Simulation summary

| compound | case | method | remark | result |
|---|---|---|---|---|
| amorphous oxide with a metal composition of In:Ga:Zn = 1:1:4 | In atom (neighbours O at 2.03 and 2.05 Å; H at 2.30 Å; nearest metal Zn at 3.17 Å; 2.3 Å from the defect) with the most spin in its sphere at an O vacancy holding one H (charge 0; as H on metal; the missing O was bonded to 1 In and 2 Zn; nearest metals Zn at 1.8 Å, Zn at 1.9 Å, In at 2.5 Å, Zn at 2.8 Å and In at 3.0 Å) | r2SCAN meta-GGA | not checked against measurements; a learned potential made the glass; this method's Ga and In couplings were 30 to 70% too small in two measured radicals; the isotropic part lacks core polarization; this form is never the stable one in HSE06 | isotropic ¹¹⁵In hyperfine coupling 6101 MHz; principal ¹¹⁵In hyperfine value (smallest in size) 6002 MHz; principal ¹¹⁵In hyperfine value (middle in size) 6010 MHz; principal ¹¹⁵In hyperfine value (largest in size) 6291 MHz |
| amorphous oxide with a metal composition of In:Ga:Zn = 3:1:1 | In atom (neighbours O at 2.08, 2.13, 2.13, 2.14 and 2.26 Å; nearest metal Zn at 3.15 Å; 5.05 Å from the defect) at an O vacancy holding one H (charge 0; as H on metal; the missing O was bonded to 2 In and 1 Zn; nearest metals In at 1.9 Å, Zn at 2.0 Å, In at 2.5 Å, Ga at 3.3 Å and In at 3.5 Å) | LAK on r²SCAN geometries | not checked against measurements; a learned potential made the glass; it may ionize in a larger cell; the isotropic part lacks core polarization; this form is never the stable one in HSE06 | isotropic ¹¹⁵In hyperfine coupling 82.0 MHz; principal ¹¹⁵In hyperfine value (smallest in size) 80.0 MHz; principal ¹¹⁵In hyperfine value (middle in size) 81.0 MHz; principal ¹¹⁵In hyperfine value (largest in size) 84.0 MHz |
| reduced-density amorphous InGaZnO₄ (ρ = 4.75 g cm⁻³) | In atom (neighbours O at 2.17, 2.18, 2.20 and 2.30 Å; nearest metal Zn at 3.07 Å; 5.39 Å from the defect) with the most spin in its sphere at an O vacancy (charge +1; the missing O was bonded to 1 In, 1 Ga and 2 Zn; nearest metals Ga at 2.0 Å, In at 2.1 Å, Zn at 2.7 Å, Zn at 2.8 Å and In at 3.3 Å) | r2SCAN meta-GGA | not checked against measurements; a learned potential made the glass; this method's Ga and In couplings were 30 to 70% too small in two measured radicals; the isotropic part lacks core polarization; this form is never the stable one in HSE06 | isotropic ¹¹⁵In hyperfine coupling 3577 MHz; principal ¹¹⁵In hyperfine value (smallest in size) 3523 MHz; principal ¹¹⁵In hyperfine value (middle in size) 3525 MHz; principal ¹¹⁵In hyperfine value (largest in size) 3682 MHz |
| amorphous oxide with a metal composition of In:Ga:Zn = 2:1:1 | In atom (neighbours O at 2.06 and 2.10 Å; H at 2.04 Å; nearest metal Zn at 3.03 Å; 2.04 Å from the defect) with the most spin in its sphere at an O vacancy holding one H (charge 0; as H on metal; the missing O was bonded to 1 In, 1 Ga and 1 Zn; nearest metals Ga at 1.7 Å, Zn at 1.9 Å, In at 2.5 Å, In at 3.7 Å and In at 3.9 Å) | HSE06 on r²SCAN geometries | not checked against measurements; a learned potential made the glass; it may ionize in a larger cell; this method's Ga and In couplings were 30 to 70% too small in two measured radicals; the isotropic part lacks core polarization; this form is never the stable one in HSE06 | isotropic ¹¹⁵In hyperfine coupling 7746 MHz; principal ¹¹⁵In hyperfine value (smallest in size) 7656 MHz; principal ¹¹⁵In hyperfine value (middle in size) 7658 MHz; principal ¹¹⁵In hyperfine value (largest in size) 7923 MHz |
| a-In-Zn-O (cation ratio In:Zn = 1:2) | In atom (neighbours O at 2.13, 2.13, 2.14, 2.28 and 2.31 Å; nearest metal Zn at 2.97 Å; 2.2 Å from the defect) at an O vacancy with one H 2.0 Å away (charge 0; as H on metal; the missing O was bonded to 2 In and 2 Zn; the metals nearest to the vacant site are Zn at 1.9 Å, In at 2.0 Å, In at 2.2 Å, Zn at 3.0 Å and Zn at 3.3 Å) | r2SCAN meta-GGA | not checked against measurements; a learned potential made the glass; it may ionize in a larger cell; this method's Ga and In couplings were 30 to 70% too small in two measured radicals; the isotropic part lacks core polarization; this form is never the stable one in HSE06 | isotropic ¹¹⁵In hyperfine coupling 579 MHz; principal ¹¹⁵In hyperfine value (smallest in size) 554 MHz; principal ¹¹⁵In hyperfine value (middle in size) 554 MHz; principal ¹¹⁵In hyperfine value (largest in size) 629 MHz |
| amorphous oxide with a metal composition of In:Ga:Zn = 1:4:1 | In atom (neighbours O at 2.02, 2.05, 2.10, 2.13 and 2.59 Å; nearest metal Ga at 3.15 Å; 7.07 Å from the defect) at an O vacancy holding one H (charge 0; as H on metal; the missing O was bonded to 1 In, 1 Ga and 1 Zn; nearest metals Zn at 2.3 Å, Ga at 2.4 Å, In at 2.6 Å, Ga at 2.9 Å and Zn at 3.1 Å) | HSE06 on r²SCAN geometries | not checked against measurements; a learned potential made the glass; this method's Ga and In couplings were 30 to 70% too small in two measured radicals; the isotropic part lacks core polarization; this form is never the stable one in HSE06 | isotropic ¹¹⁵In hyperfine coupling 53.3 MHz; principal ¹¹⁵In hyperfine value (smallest in size) 52.1 MHz; principal ¹¹⁵In hyperfine value (middle in size) 52.5 MHz; principal ¹¹⁵In hyperfine value (largest in size) 55.2 MHz |
| amorphous In-Ga-Zn oxide (In:Ga:Zn = 2:1:2) | In atom (neighbours O at 2.16, 2.22, 2.27 and 2.30 Å; nearest metal In at 3.10 Å; 3.08 Å from the defect) with the most spin in its sphere at an O vacancy holding one H (charge 0; as H on metal; the missing O was bonded to 1 In and 3 Zn; nearest metals Zn at 1.8 Å, Zn at 2.3 Å, Zn at 2.3 Å, In at 3.1 Å and Zn at 3.6 Å) | LAK on r²SCAN geometries | not checked against measurements; a learned potential made the glass; the isotropic part lacks core polarization; this form is never the stable one in HSE06 | isotropic ¹¹⁵In hyperfine coupling 5597 MHz; principal ¹¹⁵In hyperfine value (smallest in size) 5501 MHz; principal ¹¹⁵In hyperfine value (middle in size) 5510 MHz; principal ¹¹⁵In hyperfine value (largest in size) 5779 MHz |
| amorphous In-Ga-Zn oxide (In:Ga:Zn = 1:3:2) | In atom (neighbours O at 2.10, 2.19, 2.20 and 2.51 Å; nearest metal Zn at 2.97 Å; 2.39 Å from the defect) with the most spin in its sphere at an O vacancy holding one H (charge 0; as H on metal; the missing O was bonded to 1 In and 2 Ga; nearest metals Ga at 1.8 Å, Ga at 2.0 Å, In at 2.4 Å, Zn at 3.3 Å and In at 3.6 Å) | r2SCAN meta-GGA | not checked against measurements; a learned potential made the glass; this method's Ga and In couplings were 30 to 70% too small in two measured radicals; the isotropic part lacks core polarization; this form is never the stable one in HSE06 | isotropic ¹¹⁵In hyperfine coupling 6440 MHz; principal ¹¹⁵In hyperfine value (smallest in size) 6361 MHz; principal ¹¹⁵In hyperfine value (middle in size) 6367 MHz; principal ¹¹⁵In hyperfine value (largest in size) 6591 MHz |
| amorphous oxide with a metal composition of In:Ga:Zn = 10:1:1 | metal with the most spin at an O vacancy holding one H (charge 0; with one electron trapped on metals) | LAK on r²SCAN geometries | not checked against measurements; a learned potential made the glass; the isotropic part lacks core polarization; such forms are almost never the stable ones; most sites may ionize in a larger cell; some sites have a separate and much higher structure than the next lower charge's | isotropic ¹¹⁵In hyperfine coupling (mean over 6 sites where that is In) 4816 MHz; isotropic ¹¹⁵In hyperfine coupling (lowest of 6 sites where that is In) 1823 MHz; isotropic ¹¹⁵In hyperfine coupling (highest of 6 sites where that is In) 7065 MHz; scatter (1σ) of the isotropic ¹¹⁵In hyperfine coupling (over 6 sites where that is In) 2058 MHz |
| a-In-Ga-O (cation ratio In:Ga = 1:5) | In atom (neighbours O at 2.08, 2.09, 2.15, 2.23, 2.38 and 2.40 Å; nearest metal Ga at 2.96 Å; 6.86 Å from the defect) at an O vacancy holding one H (charge 0; as H on metal; the missing O was bonded to 3 Ga; nearest metals Ga at 2.1 Å, Ga at 2.3 Å, Ga at 2.5 Å, Ga at 3.2 Å and In at 3.4 Å) | LAK on r²SCAN geometries | not checked against measurements; a learned potential made the glass; the isotropic part lacks core polarization; this form is never the stable one in HSE06 | isotropic ¹¹⁵In hyperfine coupling 41.7 MHz; principal ¹¹⁵In hyperfine value (smallest in size) 41.1 MHz; principal ¹¹⁵In hyperfine value (middle in size) 41.2 MHz; principal ¹¹⁵In hyperfine value (largest in size) 43.0 MHz |
| amorphous oxide with a metal composition of In:Ga:Zn = 1:1:2 | In atom (neighbours O at 2.04, 2.06, 2.06 and 2.11 Å; nearest metal Zn at 2.91 Å; 5.27 Å from the defect) at an O vacancy with one H 4.3 Å away (charge 0; as H on metal; the missing O was bonded to 2 In and 2 Zn; the metals nearest to the vacant site are Zn at 1.9 Å, In at 2.1 Å, Zn at 2.2 Å, Zn at 2.6 Å and Zn at 3.2 Å) | HSE06 on r²SCAN geometries | not checked against measurements; a learned potential made the glass; it may ionize in a larger cell; this method's Ga and In couplings were 30 to 70% too small in two measured radicals; the isotropic part lacks core polarization; this form is never the stable one in HSE06 | isotropic ¹¹⁵In hyperfine coupling 75.3 MHz; principal ¹¹⁵In hyperfine value (smallest in size) 74.0 MHz; principal ¹¹⁵In hyperfine value (middle in size) 74.5 MHz; principal ¹¹⁵In hyperfine value (largest in size) 77.4 MHz |
| a-In-Ga-O (cation ratio In:Ga = 1:2) | In atom (neighbours O at 2.19, 2.21, 2.22, 2.24, 2.26 and 2.45 Å; nearest metal Ga at 3.10 Å; 7.64 Å from the defect) at an O vacancy holding one H (charge 0; as H on metal; the missing O was bonded to 4 In; nearest metals In at 2.0 Å, In at 2.3 Å, In at 2.4 Å, Ga at 3.4 Å and Ga at 3.6 Å) | r2SCAN meta-GGA | not checked against measurements; a learned potential made the glass; it may ionize in a larger cell; this method's Ga and In couplings were 30 to 70% too small in two measured radicals; the isotropic part lacks core polarization; this form is never the stable one in HSE06 | isotropic ¹¹⁵In hyperfine coupling 282 MHz; principal ¹¹⁵In hyperfine value (smallest in size) 282 MHz; principal ¹¹⁵In hyperfine value (middle in size) 282 MHz; principal ¹¹⁵In hyperfine value (largest in size) 283 MHz |
| amorphous In-Ga-Zn oxide (In:Ga:Zn = 3:2:1) | In atom (neighbours O at 2.07, 2.12, 2.17 and 2.22 Å; H at 1.94 Å; nearest metal In at 3.25 Å; 1.94 Å from the defect) at an O vacancy holding one H (charge 0; as H on metal; the missing O was bonded to 2 In, 1 Ga and 1 Zn; nearest metals Zn at 1.9 Å, Ga at 2.0 Å, In at 2.5 Å, In at 3.0 Å and In at 3.6 Å) | LAK on r²SCAN geometries | not checked against measurements; a learned potential made the glass; it may ionize in a larger cell; the isotropic part lacks core polarization; this form is never the stable one in HSE06 | isotropic ¹¹⁵In hyperfine coupling 477 MHz; principal ¹¹⁵In hyperfine value (smallest in size) 458 MHz; principal ¹¹⁵In hyperfine value (middle in size) 460 MHz; principal ¹¹⁵In hyperfine value (largest in size) 512 MHz |
| a-In-Zn-O (cation ratio In:Zn = 1:1) | In atom (neighbours O at 2.12, 2.43 and 2.45 Å; H at 1.76 Å; nearest metal Zn at 3.09 Å; 1.69 Å from the defect) with the most spin in its sphere at an O vacancy with one H 2.7 Å away (charge 0; as H on metal; the missing O was bonded to 2 In and 1 Zn; the metals nearest to the vacant site are In at 1.7 Å, Zn at 2.1 Å, In at 2.2 Å, In at 3.1 Å and Zn at 3.7 Å) | r2SCAN meta-GGA | not checked against measurements; a learned potential made the glass; this method's Ga and In couplings were 30 to 70% too small in two measured radicals; the isotropic part lacks core polarization; this form is never the stable one in HSE06 | isotropic ¹¹⁵In hyperfine coupling 2146 MHz; principal ¹¹⁵In hyperfine value (smallest in size) 2015 MHz; principal ¹¹⁵In hyperfine value (middle in size) 2020 MHz; principal ¹¹⁵In hyperfine value (largest in size) 2402 MHz |